DFT results

Crystal  System  Method  Remark  Result
low-density amorphous InGaZnO4 (5.53 g/cm³)  In atom (bonded to 5 O; to 6 O without the defect; 3.65 Å from the defect) at an O vacancy (charge 0; the missing O was bonded to 2 In and 2 Zn; nearest metals In at 1.6 Å, In at 1.9 Å, Zn at 2.4 Å, Zn at 3.1 Å and Ga at 3.6 Å)  r²SCAN  such values missed their lab check, which had only other elements; a learned potential made the glass  C_Q(¹¹⁵In) -316 MHz; quadrupole asymmetry parameter η 0.69
gas-phase dissociation Y(OMe)2 → Y(OMe) + OCH3  -  PBE0-D3(BJ)//ωB97X-D3(BJ)  not checked against measurements  ΔE_diss(0 K) 4.41 eV
hydroxylated α-cristobalite SiO2(101) (single silanols, 4.9 OH/nm²)  band of the O-H stretch of weakly hydrogen-bonded OH bonded to Si (the lower in wavenumber of 2 such; one mode per cell) at the reacting site after the step O-H* + HfCl4 → O-HfCl3* + HCl, 1.6 nm² cell  r2SCAN+rVV10  the product may have lower forms  avg. bond length (stretching bonds) 0.969 Å; k∥ (Cartesian, interatomic, along the bond) 45.3 eV/Å²; hydrogen-to-chlorine distance in the hydrogen bond 2.26 Å
Hf(NEt2)4 adsorbed on 4H-SiC(0001), with one OH on each top Si atom  coverage 0.56 per nm², intact  r2SCAN+rVV10  an idealized termination  deformation energy of the substrate 0.01 eV; distortion energy of the adsorbate, E_dist,ads 0.06 eV; adsorbate-surface interaction energy relative to the deformed fragments -1.01 eV; nonlocal correlation contribution to the adsorption energy (dispersion) -0.76 eV
tetragonal (P42/nmc) ZrO2 co-doped with Gd on 6.25% and Ti on 3.12% of the cation sites, with compensating vacancies on 1.56% of the O sites  stress-free, one quasi-random Zr29Gd2TiO63 cell  r2SCAN+rVV10  -  effective coordination number (ECN) of O 3.3; d_mean(O), bond length 2.153 Å
the gas-phase ion-pair formation e⁻ + AlMe(SH) → AlMe⁺ + SH⁻ + e⁻  -  PBE0-D3(BJ)//ωB97X-D3(BJ)  not checked against measurements  0 K thermochemical threshold energy 8.16 eV
Pt(MeCp)Me3 adsorbed on bare MgO(100)  coverage 0.71 per nm², intact  r2SCAN+rVV10  -  deformation energy of the substrate 0.02 eV; distortion energy of the adsorbate, E_dist,ads 0.04 eV; adsorbate-surface interaction energy relative to the deformed fragments -0.78 eV; nonlocal correlation contribution to the adsorption energy (dispersion) -0.46 eV
GaSb  chlorine on the antimony site (Cl_Sb)  DD-RSH-CAM  -  shortest Cl–Ga separation, defect charge +2 2.49 Å; magnitude of the Cl displacement from its lattice site for defect charge +2 0.32 Å; shortest Cl–Ga separation, defect charge 0 2.48 Å; magnitude of the Cl displacement from its lattice site for defect charge 0 1.04 Å; shortest Cl–Ga separation, defect charge -1 2.44 Å; magnitude of the Cl displacement from its lattice site for defect charge -1 1.32 Å